Computed values

Within WC, SrMg3SnN4 in Cm, no. 8 is found to have a theoretical energy band gap of 0.97 eV. Within r²SCAN, a (11-20) slab of Mg2Cd3S3Se2 in R3m, no. 160 (6.2-Å-thick slab) is found to have a surface energy γ of 0.50 J/m^2. In4GaPAs4 in Cm, no. 8 was studied in GGA-PBEsol, where its shear modulus (VRH average) equals 29.89 GPa, its Young's modulus (Voigt–Reuss–Hill average) equals 76.87 GPa, its VRH Poisson's ratio equals 0.286, its estimated Vickers hardness (empirical correlation) equals 4.513 GPa, its polycrystalline longitudinal elastic wave velocity vl equals 4.297 km s⁻¹ and its polycrystalline shear wave velocity equals 2.352 km s⁻¹. A (0 0 1) slab of ZrNiSi in P4/nmm, no. 129 (6.3-Å-thick slab) was studied in DFT-LDA, where its work function equals 3.29 eV.